DFT results

Formula  Space group  Theory  Magnetization M [μB per atom]
SrCaZr2O6  Pmc21  r2SCAN  0.00
Be4 Cu1 Fe1  F-43m, #216  r2SCAN  0.00
Co1 Te1  P63/mmc, #194  r2SCAN  0.00
B1 Ni1  Fm-3m, #225  PBE  0.00
Au1 P1 Sr1  P63/mmc, #194  r2SCAN  0.00
Ba1 Cs1 F3  Pnma, #62  r2SCAN  0.00
Cu  Fm-3m  PBE  0.00
Be1 P1 Rb1  C2/m, #12  r2SCAN+rVV10  0.00